Simulation summary

With HSE06 hybrid DFT, we obtain for PdPtSi4 (P4/mmm) a D(E) averaged from about 0.2 eV below to about 0.2 eV above EF of 0.215 states/eV per atom.

With DFT-LDA, we obtain for GaCa3O (Pm-3m) a D(E) averaged from about 0.4 eV below to about 0.4 eV above EF of 0.590 states/eV per atom.

Calculations on MgBe3SeTe3 (R3m) (under uniaxial strain of -0.8% in the [0001] direction) with PET-OMat-S (machine-learned potential) yield a frequency of the lowest Γ-point optical mode (negative values denote imaginary frequencies) of 36.53 cm⁻¹.

Calculations on CsRbCa2P2 (P4mm) with r2SCAN meta-GGA yield an average electron effective mass of 0.30 m0.

With rVV10, we obtain for AsPTe3 (P2/m) a heat of formation of 0.10 eV atom⁻¹.

With DD-RSH-CAM, we obtain for TlKGeCl5Br (Imm2) (using the RbTlGeCl5Br cell parameters) a calculated energy gap of 4.14 eV.

With GGA-PBEsol, we obtain for CsVS2 (C2/c) a magnetic moment of 0.09 μB/atom.

Calculations on methane (CH4) (I-43m) (pressure: 2 GPa) with HSE06+D3 (remark: doubtful: two programs disagree under rVV10) yield a cell volume per atom of 7.3 Å³ per atom.

With AM05, we obtain for AuRb3I2 (I4/mmm) a cell volume per atom of 49.6 Å³ per atom.

Calculations on ZnMg3Se4 (P-43m) with r2SCAN meta-GGA yield an average electron effective mass of 0.20 m0.

Calculations on Mg2SeTe (P3m1) (+2.25% shear strain between [0001] and [1-100]) with GGA-PBEsol yield a frequency of the lowest Γ-point optical mode (negative values denote imaginary frequencies) of 45.10 cm⁻¹, a κl,avg (300 K) of 7.823 W/m·K, a κL perpendicular to c at room temperature of 8.369 W/m·K, a lattice thermal conductivity in the c direction at room temperature of 6.730 W/m·K and an average κL at room temperature (isotopically pure) of 8.143 W/m·K.

Calculations on Zn2BeCdS4 (P3m1) (using the MgBeZn2S4 cell parameters) with HSE06 hybrid DFT yield a calculated minimum direct band gap of 3.092 eV.

With r2SCAN meta-GGA, we obtain for Mn3Pt2 (P4/mmm) (+2% uniaxial strain along [100]) (remark: not the ground state; doubtful) a frequency of the lowest Γ-point optical mode (negative values denote imaginary frequencies) of 52.16 cm⁻¹.

Calculations on NaK3S2 (P-4m2) with HSEsol yield a calculated minimum direct band gap of 3.221 eV.

With SCAN, we obtain for In5As4Sb (I-4m2) (remark: doubtful: it includes the strain energy of another functional's geometry) a heat of formation of -0.28 eV atom⁻¹.

With AFQMC, we obtain for CsIO3 (R3m) a cohesive energy Ec of 3.111 eV atom⁻¹.